1. MnFeB3 [Cmcm], (170) surface: r2SCAN meta-GGA work function Φ 4.5 eV
2. Sc4CoNi2 [I4/mmm]: r2SCAN meta-GGA net spin moment 0.2 μ_B/atom
3. TiV3O9 [C2/m, No. 12]: HSE06 hybrid DFT (remark: the magnetic order is undecided) highest magnetic moment on any atom 0.74 μB, net magnetization 0.07 T, ferromagnetic stabilization energy relative to the lowest competing magnetic order 0.0 meV per magnetic atom
4. Ta4NiGa [P4/mcc], (111) surface, no spin: r2SCAN meta-GGA surface energy 2.8 J m⁻²